With G₀W₀@HSE06, we obtain for chalcopyrite zinc silicon phosphide an E_g^dir − E_g (HSE06+G0W0) of 0.00 eV.